tetragonal Zr2LaKO6 (I-42m, #121), at 4.5 GPa
functional: MACE-MPA-0 (machine-learned potential)
volume: 13.9 Å3/atom

delafossite TaAgN2
functional: mBJ
calculated band gap: 1.63 eV